Computed values

Crystal & Space group & System & Method & Result \\
\hline
ordered In$_{0.375}$Ga$_{0.5}$Al$_{0.125}$N & R3m, no. 160 & - & DFT (r2SCAN) & length of lattice vector a 3.294 Å; cell parameter along the c axis 65.28 Å \\
WAl$_{5}$ & C2/c, no. 15 & - & DFT (r2SCAN) & length of lattice vector a 8.481 Å; b-axis lattice constant 4.895 Å; cell parameter along the c axis 9.188 Å \\
rhombohedral BaTiO$_{3}$ & R3m, no. 160 & Mg$_{Ti}$, site fraction 1/7 & DFT (r2SCAN) & length of lattice vector a 5.692 Å; cell parameter along the c axis 6.979 Å; mean dopant–neighbour distance over the 6 closest atoms 2.111 Å; ΔV$_{atom}$/V$_{atom}$ 0.475 % \\
ordered Hf$_{1.5}$Zr$_{0.5}$CSn & P3m1, no. 156 & - & DFT (r2SCAN) & length of lattice vector a 3.344 Å; cell parameter along the c axis 14.46 Å; mass density 10.53 g/cm³; avg. NN distance r$_{NN}$ 2.479 Å; minimum nearest-neighbour distance 2.267 Å \\
InAl$_{6}$P$_{4}$As$_{3}$ & R3m, no. 160 & - & DFT (r2SCAN) & length of lattice vector a 3.975 Å; cell parameter along the c axis 68.24 Å \\
Sc$_{2}$CrC$_{2}$ & C2/m, no. 12 & - & DFT (r2SCAN) & length of lattice vector a 10.23 Å; b-axis lattice constant 4.697 Å; cell parameter along the c axis 6.230 Å; mass density 4.122 g/cm³; avg. NN distance r$_{NN}$ 2.008 Å; β (conventional cell) 116.7 ° \\
Mo$_{2}$GaC MAX phase & P6$_{3}$/mmc, no. 194 & Si$_{Ga}$, site fraction 1/8 & DFT (r2SCAN) & length of lattice vector a 3.070 Å; cell parameter along the c axis 12.92 Å; mean dopant–neighbour distance over the 12 closest atoms 2.859 Å; ΔV$_{atom}$/V$_{atom}$ -0.416 % \\
MoN & P6$_{3}$/mmc, no. 194 & O$_{N}$, O doping level: 6.25% & DFT (r2SCAN) & length of lattice vector a 2.849 Å; cell parameter along the c axis 11.45 Å; mean dopant–neighbour distance over the 6 closest atoms 2.232 Å; ΔV$_{atom}$/V$_{atom}$ 0.320 % \\